Calculated properties

Calculations on H diffusion along the Σ13 (320)[001] symmetric tilt grain boundary in fcc Cu with RPBE (remark: the same calculation in r2SCAN missed its lab check) yield a segregation energy relative to the most stable site in bulk Cu (negative = favourable) of -0.19 eV.
Calculations on Cl diffusion along the coincidence interface of Cu(111) with C-terminated 3C-SiC(-1-1-1) (13:9 coincidence cell, rotation angle 13.9°, SiC strained by -1.4% and -1.4%) with DFT-PBEsol (remark: the same calculation in r2SCAN missed its lab check; an idealized interface) yield a segregation energy relative to the most stable site in bulk Cu (negative = favourable) of -0.75 eV.